Computed values

According to PBEsol on r²SCAN geometries, the recoil ejection of HfCl from the surface of rearranged form of bare monoclinic HfO2(001), then modified (added HCl: 2.8 per nm²) (kick along the outward normal to the group HfCl as a whole, which has 5 Hf-O bonds to the surface and whose Hf lies 2.05 Å below the highest atom, 1.06 nm² cell at 0 K) (remark: not checked against measurements) has an E_removal (neutral HfCl to infinite separation, unrelaxed) of 19.79 eV. According to r²SCAN, the recoil ejection of H from the surface of initially clean Cu(111) with 13.7 H atoms added per nm² (H knocked outward at 0° to the surface normal, no atom higher, 3 H-Cu bonds to the substrate, 0.66 nm² supercell at 0 K) (remark: this method missed its lab check on differences between elements' cohesive energies) has a rigid dissociation energy for loss of neutral H (no atoms relaxed) of 2.68 eV. According to PBEsol on r²SCAN geometries, the recoil ejection of SiO3 from the surface of initially bare β-Si3N4(10-10), then modified (2 N replaced by 3 O: 3.0 per nm²) (kick along the outward normal to the group SiO3 as a whole with ligands that it shared with its neighbours, which has 1 Si-N and 3 O-Si bonds to the surface and whose Si lies 1.04 Å below the highest atom, 1.32 nm² cell at 0 K) (remark: not checked against measurements) has an E_removal (neutral SiO3 to infinite separation, unrelaxed) of 17.71 eV. At the r²SCAN+rVV10 on r²SCAN geometries level, the recoil ejection of MgF4 from the surface of MgO(100) slab, bare before O was replaced by 2 F at 2.8 per nm² (kick along the outward normal to the group MgF4 as a whole with ligands that it shared with its neighbours, which has 4 F-Mg bonds to the surface and whose Mg is outermost, 1.41 nm² cell at 0 K) (remark: not checked against measurements) shows an E_removal (neutral MgF4 to infinite separation, unrelaxed) of 16.67 eV. At the HSE06 on r²SCAN geometries level, the recoil ejection of Ge from the surface of initially bare Ge(100), with buckled dimers (p(2×2)), then modified (added O: 3.1 per nm²) (kick along the outward normal to the Ge atom, which has 1 Ge-Ge and 3 Ge-O bonds to the surface and is outermost, 1.28 nm² cell at 0 K) (remark: the same calculation in r2SCAN missed its lab check on differences between elements' cohesive energies) shows a rigid dissociation energy for loss of neutral Ge (no atoms relaxed) of 7.53 eV. At the r²SCAN level, the recoil ejection of F from the surface of rearranged amorphous SiO2 with free OH, then modified by adding 0.7 HF per nm² (fluorine at the very top of the slab, attached through 1 F–Si bond, recoiling perpendicularly outward, 0 K, 1.45 nm² cell) (remark: not checked against measurements; a learned potential made the glass) shows a rigid dissociation energy for loss of neutral F (no atoms relaxed) of 7.07 eV. According to r²SCAN, the recoil ejection of Al from the surface of bare AlN(10-10) (kick 25° from the outward normal at a random open azimuth to the Al atom, which has 3 Al-N bonds to the surface and lies 0.21 Å below the highest atom, 0.93 nm² cell at 0 K) (remark: not checked against measurements) has a rigid dissociation energy for loss of neutral Al (no atoms relaxed) of 11.73 eV. According to RPBE on r²SCAN geometries, the recoil ejection of S from the surface of initially bare Mo(110), then modified (added S: 10.7 per nm²) (kick along the outward normal to the S atom, which has 3 S-Mo bonds to the surface and is outermost, 0.84 nm² cell at 0 K) (remark: the same calculation in r2SCAN missed its lab check on differences between elements' cohesive energies) has a rigid dissociation energy for loss of neutral S (no atoms relaxed) of 4.65 eV. According to RPBE on r²SCAN geometries, the recoil ejection of O from the surface of O-modified TiN(100) (8.4 O nm⁻² added to the bare surface) (O knocked outward at 0° to the surface normal, no atom higher, 2 O-Ti bonds to the substrate, 0.71 nm² supercell at 0 K) (remark: not checked against measurements) has a rigid dissociation energy for loss of neutral O (no atoms relaxed) of 8.14 eV. At the r²SCAN+rVV10 on r²SCAN geometries level, the recoil ejection of InF from the surface of initially bare amorphous InGaZnO4, then with 3.4 HF per nm² added (COM kick to InF along the outward normal, 4 In-O bonds to slab, group's In at depth 1.92 Å from topmost atom, A_cell = 1.16 nm², T = 0 K) (remark: not checked against measurements; a learned potential made the glass) shows an E_removal (neutral InF to infinite separation, unrelaxed) of 8.39 eV. According to RPBE on r²SCAN geometries, the recoil ejection of AlBr from the surface of initially clean Al(110) with 4.4 Br atoms added per nm² (kick along the outward normal to the group AlBr as a whole with ligands that it shared with its neighbours, which has 7 Al-Al and 1 Br-Al bonds to the surface and whose Al lies 2.40 Å below the highest atom, 0.90 nm² cell at 0 K) (remark: the same calculation in r2SCAN missed its lab check on differences between elements' cohesive energies) has an E_removal (neutral AlBr to infinite separation, unrelaxed) of 1.84 eV. According to RPBE on r²SCAN geometries, the recoil ejection of Mo from the surface of monolayer of MoS2 with S replaced by O at 0.7 per nm² (outward normal kick, Mo site with 5 Mo-S and 1 Mo-O bonds to the surface, 1.63 Å down from the uppermost atom, 1.40 nm² surface cell at 0 K) (remark: not checked against measurements) has a rigid dissociation energy for loss of neutral Mo (no atoms relaxed) of 13.09 eV. At the HSE06 on r²SCAN geometries level, the recoil ejection of SiH from the surface of clean Si(100)-p(2×2) buckled-dimer surface after addition of 1.7 H atoms per nm² (whole SiH group kicked along the outward surface normal, 3 Si–Si bonds to the surface, group's Si atom 1.38 Å below the topmost atom, 1.18 nm² cell, 0 K) (remark: the same calculation in r2SCAN missed its lab check on differences between elements' cohesive energies) shows an E_removal (neutral SiH to infinite separation, unrelaxed) of 7.08 eV. At the r²SCAN+rVV10 on r²SCAN geometries level, the recoil ejection of Si(OH) from the surface of Si0.5Ge0.5(100) with Si–Ge dimers carrying OH on the Si and H on the Ge, the Si end alternating from side to side along the row (collective outward-normal kick to Si(OH), 2 Si-Si and 1 Si-Ge surface bonds, Si 2.18 Å below the highest atom, 1.22 nm² cell, 0 K) (remark: not checked against measurements) shows an E_removal (neutral Si(OH) to infinite separation, unrelaxed) of 6.32 eV. At the r²SCAN level, the recoil ejection of O from the surface of initially bare cubic TaN(100), then modified (added O: 1.3 per nm²) (oxygen at the very top of the slab, attached through 1 O–Ta bond, recoiling perpendicularly outward, 0 K, 0.77 nm² cell) (remark: not checked against measurements) shows a rigid dissociation energy for loss of neutral O (no atoms relaxed) of 8.80 eV. At the r²SCAN+rVV10 on r²SCAN geometries level, the recoil ejection of O from the surface of fluorinated Al2O3(0001) (α phase) with bridging F at 15.3 per nm² (PKA: O, 4 O-Al bonds to the surface, depth 2.07 Å below the highest atom, polar angle 50° from the outward normal, random unblocked azimuth, 1.37 nm² cell, 0 K) (remark: not checked against measurements) shows a rigid dissociation energy for loss of neutral O (no atoms relaxed) of 10.53 eV. According to RPBE on r²SCAN geometries, the recoil ejection of Ga from the surface of bare GaN(10-10) (kick 25° from the outward normal at a random open azimuth to the Ga atom, which has 3 Ga-N bonds to the surface and lies 0.26 Å below the highest atom, 0.99 nm² cell at 0 K) (remark: not checked against measurements) has a rigid dissociation energy for loss of neutral Ga (no atoms relaxed) of 7.70 eV.